Computed values

Within r²SCAN+rVV10, a surface O atom (bonded to 2 Hf; accepting an H bond from O; 0.4 Å below the surface's top heavy atom; one of 4 alike) of aminated (001)-oriented monoclinic HfO₂ with surface densities of 3.8 nm⁻² for bridging NH₂ and 3.8 nm⁻² for bridging OH (remark: the surface is metastable, as it has a lower form) is found to have a distance from O to its nearest bonded Hf neighbour of 1.98 Å, a largest bond length d(O–Hf) of 2.02 Å and a length of the hydrogen bond accepted from oxygen, measured between H and the acceptor of 1.71 Å.